r2SCAN ΔSCF on HSE06 geometries gives the mean line of the regular Hf atoms inside the monoclinic HfO2 in a stack of monoclinic HfO2(001) on amorphous SiO2 (remark: one small model of the interface) a difference of the Hf 4f binding energy from that of gaseous HfF4 (the solid's counted from the valence band maximum of monoclinic HfO2, and the gas's from the vacuum level) of -10.85 eV.
LAK ΔSCF on r2SCAN geometries predicts that a Hf atom (bonded to 5 O at 2.09 to 2.20 Å and 1 B at 2.36 Å; bonded to the added B; 2.7 Å into the orthorhombic Hf0.5Zr0.5O2 from the electrode's outer plane that the polarization points towards) at interstitial B (1.6 Å into the orthorhombic Hf0.5Zr0.5O2 from the electrode's outer plane that the polarization points towards) in a stack of TiN(111)/o-Hf₀.₅Zr₀.₅O₂/TiN(111) capacitor with 5.6 excess O atoms/nm² (remark: atoms' shifts narrowly missed their lab check; one small model of the interface; the oxide has a head-to-head domain wall; includes a wider rearrangement of the stack; atoms move off their sites; a final state screened by an electron from the metal, up to 1 eV under the poorly screened one; the oxide's binding energies are probably too high) has a Hf 4f BE shift vs. HfF₄(g) (solid from E_F, gas from E_vac) of -9.06 eV.